Computed values

We ran GGA-PBEsol on Hg$_{6}$SeS$_{2}$Te$_{3}$ in #157 and found that its theoretical density is 7.871 g/cm3, its mean distance to the closest neighbouring atom is 2.631 Å, its lattice parameter along the a axis is 7.630 Å, its cell length c is 7.237 Å and its ⟨d⟩ from the Hg site to its 4 NNs is 2.708 Å. We ran SCAN on In3GaN4 in Cm (Cm order with 46% unlike pairs) (remark: doubtful: it includes the strain energy of another functional's geometry) and found that its total energy with respect to the Cm configuration with 42% unlike-atom pairs is -13.60 meV per atom.